Computed values

Mn on a lattice site (MnSi) in diamond cubic Si (space group Fd-3m) (charge -1, spin 2, about Cs symmetry, nucleus: Mn with 4 Si at 2.43 to 2.47 Å, part of the defect and with the most spin) was studied in PBEsol on HSE06 geometries (remark: transition-metal guests' couplings missed their lab check; may be spin-contaminated; the orbital term is left out, and may be large), where its ⁵⁵Mn isotropic hyperfine coupling constant equals -29.5 MHz and its ⁵⁵Mn anisotropic hyperfine coupling b (A∥ = a + 2b) equals -6.93 MHz.